bixbyite yttrium(III) oxide, Y vacancy diffusion, -3 charge state by RPA+ on r²SCAN's orbitals (remark: not checked against measurements) -> migration barrier (one hop, over the shortest distance, 3.52 Å) 3.12 eV
Cu1 F6 Mg1 Zn1 (space group P42nm, tetragonal), (001) surface plane, CuF2 termination above MgF2, from the bulk band edges by hybrid DFT (HSE06) -> electron affinity 3.2 eV
monoclinic hafnium dioxide (space group P21/c, monoclinic), N_O-F_i associate by hybrid DFT (HSE06) (remark: N_O–F_i(0) can rearrange into a lower defect; N_O–F_i can rearrange into a lower defect; the host may rearrange around F_i(0); F_i can rearrange into a lower defect) -> binding energy (positive if they attract) (between neutral defects) 1.95 eV
o'-phosphorus(V) oxide, Cu_i by r²SCAN+rVV10 with HSE06 band edges (remark: further charges may be stable) -> unpaired electrons (charge +2) 1, unpaired electrons (charge +1) 0.00, unpaired electrons (charge -1) 0.00
Al1 Au1 Se2 (space group C2, monoclinic) by hybrid DFT (HSE06) -> computed layer band gap 2.84 eV
Pd8 Te1 (space group I4/mmm, tetragonal), dilute limit of Si doping by DFT (r2SCAN) (remark: it replaces Te) -> heat of solution at saturation 0.72 eV, change of volume -4.6 Å³ per solute atom
Cu9 Sn4 Sr1 (space group I4/mcm, tetragonal), (101) surface plane, Sr termination above Cu by DFT (r2SCAN) -> work function 3.4 eV
BiAlO4 (space group Cmmm), (010) surface, ending in O over BiAlO2, from the bulk band edges by DFT (r2SCAN) -> electron affinity 7.6 eV
monoclinic rubidium tantalate (space group C2/m, monoclinic), Hf_Ta, Wyck. 4h, x/a = 0, y/b = 0.19, z/c = 0.5 by r²SCAN with HSE06 band edges -> unpaired electrons (charge +2) 1, unpaired electrons (charge +1) 0.00, unpaired electrons (charge 0) 1, unpaired electrons (charge -1) 0.00
Sc2MgGa2 (space group P4/mbm), (201) surface, ending in Ga over Sc by DFT (r2SCAN) -> surface energy 1.2 J/m2
Br2 Mn4 O7 Si1 Te1 (space group P21/m, monoclinic) by r²SCAN+U+rVV10 -> energy above hull 0.0 meV/atom, density 4.71 g/cm³, formation energy with spin-orbit coupling -1.962 eV/atom
B3 Ba3 F5 O9 Sr4 (space group P63mc, hexagonal) by DFT (r2SCAN) -> energy above hull 0.0 meV/atom, cohesive energy 6.01 eV/atom, density 4.88 g/cm³; vs experimental value: density = 4.814 g/cm³ (calculated from X-ray cell, X-ray diffraction)
Al1 Ba1 H1 Si1 (space group P3m1, trigonal), (11-20) surface plane, Al1 Ba1 H1 Si1 termination above Al1 Ba1 H1 Si1 by DFT (r2SCAN) -> surface energy 0.9 J/m2
Cu2CdSiSe1.5S2.5 (space group Pmn21, orthorhombic), random-alloy phase by hybrid DFT (HSE06) -> computed band gap with spin-orbit coupling 2.02 eV, computed gap bowing 0.07 eV
rhodochrosite (manganous carbonate) (space group R-3c, rhombohedral), (01-12) surface plane, half a layer of CO termination above O by r²SCAN+U -> surface energy 0.8 J/m2
SrVF5 (space group P21/c), (010) surface, ending in half a plane of F over F by r²SCAN+U -> moment within spheres of topmost atoms (V) 1.46 μB